DFT results

## F⁻-induced Hf–O bond scission in the HfO₂ model cluster Hf(OH)₃-OHf(OH)₃ in water, 4 additional explicit water molecules, 1 M etchant, pathway in which the metal first binds the incoming group
ωB97M-V/SMD//B3LYP-D4 results
remark: this method missed its lab check; includes the metal's uptake of water; the metal may hold too few waters; forms with a further bridge, which can be much lower, were left out
electronic energy of the reactant complex relative to the separated reactants: -196.0 kJ/mol
electronic energy of the first transition state relative to the separated reactants (Hf-F forms): -163.9 kJ/mol
electronic energy of the intermediate relative to the separated reactants (with the bond whole and a new group other than water on the metal): -225.3 kJ/mol
electronic energy of the second transition state relative to the separated reactants (Hf-O breaks): -173.6 kJ/mol
electronic energy of the product complex relative to the separated reactants: -197.8 kJ/mol